First-principles data

crystal	symmetry	case	theory	remark	result
WSSe	-	isolated sheet, biaxial strain ε$_{∥}$ = +0.8%	DFT (PBE)	-	elastic strain energy 1.565 meV/atom; average in-plane stress (tensile positive) 1.233 N/m
VNb$_{2}$Mo$_{3}$S$_{12}$	-	isolated sheet, biaxial strain ε$_{∥}$ = -3%	MACE-MPA-0 (machine-learned potential)	-	elastic strain energy 30.65 meV/atom; average in-plane stress (tensile positive) -5.784 N/m
cubic strontium titanate	-	+1% strain applied along the [001] axis	DFT (PBE)	-	elastic strain energy 0.891 meV/atom; uniaxial normal stress (compression negative) 2.550 GPa
ZnSiN2	P21/c	-1.5% biaxial strain in the (001) plane, other dimensions held	DFT-LDA	-	elastic strain energy 6.727 meV/atom; mean in-plane normal stress in the tension-positive convention -7.028 GPa
NiPtCoFe	Pmmm, #47	+1.5% biaxial (001) strain at constant perpendicular cell length	SevenNet-l3i5 (machine-learned potential)	-	elastic strain energy 7.283 meV/atom; mean in-plane normal stress in the tension-positive convention 6.058 GPa
NbTaK$_{2}$O$_{6}$	P4/mmm, #123	shear strain of +1.5% between the [110] and [001] directions	DFT (PBEsol)	-	elastic strain energy 0.857 meV/atom; shear stress σ$_{s}$ 1.450 GPa
NbNO	I4$_{1}$md, #109	ε$_{biax}$ = -1.5% in the (001) plane	AM05	-	elastic strain energy 6.311 meV/atom; mean in-plane normal stress in the tension-positive convention -4.868 GPa
GaInMn$_{6}$C$_{2}$	P4/mmm, #123	ε$_{biax}$ = +3% in the (001) plane	DFT (PBE)	doubtful	elastic strain energy 17.28 meV/atom
Pb₅SSeTe₃	I4mm, No. 107	-0.8% uniaxial deformation along [001]	DFT-LDA	-	elastic strain energy 0.705 meV/atom; uniaxial normal stress (compression negative) -1.015 GPa
anatase titanium dioxide	-	+1% strain applied along the [110] axis	GFN1-xTB (tight binding)	-	elastic strain energy 0.591 meV/atom; uniaxial normal stress (compression negative) 1.852 GPa
Bi$_{2}$Te$_{2}$Se	-	isolated sheet, biaxial strain ε$_{∥}$ = +2%	PET-OMat-S (machine-learned potential)	-	elastic strain energy 4.863 meV/atom; average in-plane stress (tensile positive) 1.135 N/m
Ti$_{2}$LaKO$_{6}$	Amm2, #38	+1% strain applied along the [100] axis	DFT (PBEsol)	-	elastic strain energy 0.939 meV/atom; uniaxial normal stress (compression negative) 2.655 GPa